Computed values

| formula | space group | case | functional | electron effective mass m* [m_0] |
|---|---|---|---|---|
| InGaS3 | Cmc21 | -2.4% biaxial strain in the (010) plane | rev-vdW-DF2 | 0.21 |